- amorphous MoO3 with 4.1 OH per nm² (a model of molybdenum's native oxide), reaction O-H* + HfI4 → O-HfI3* + HI, 1.46 nm² cell: optB88-vdW//r²SCAN+rVV10 (remark: r2SCAN+rVV10 missed its lab check on barriers; includes a rearrangement of the surface; one patch of a glass that a learned potential made) transition-state energy relative to the adsorbed state 0.71 eV